Simulation summary

| crystal | space group | system | functional | remark | result |
|---|---|---|---|---|---|
| AlTi$_2$N | P6$_3$/mmc, hexagonal | B bound to the Al vacancy, B uptake from B$_2$H$_6$ with H$_2$ evolution, at a site bordered by 6 Al and 6 Ti, counting the cost of creating the vacancy by moving one Al to its elemental phase | r2SCAN meta-GGA | not checked against measurements | solution energy (without zero-point energy) 2.44 eV; solution energy (with zero-point energy) 2.03 eV |
| Al | Fm$\bar{3}$m, cubic | bound vacancy–phosphorus pair, P coordination: 12 Al, incl. E$_f$(vacancy), P source: PH$_3$, H$_2$ released | RPBE on rescaled r2SCAN geometries | not checked against measurements | solution energy (without zero-point energy) 0.76 eV; solution energy (with zero-point energy from r2SCAN) 0.54 eV |
| interstitial Bi in amorphous Ru$_{50}$Ti$_{50}$ | - | relaxed from the largest voids, site-averaged | RPBE on r2SCAN geometries | not checked against measurements; a learned potential made the glass | solution energy (against bulk Bi) 1.38 eV |
| W$_2$C | P$\bar{3}$1m, trigonal | vanadium-for-W substitution | PBEsol on r2SCAN geometries | not checked against measurements | solution energy (against bulk V and bulk W) -1.00 eV |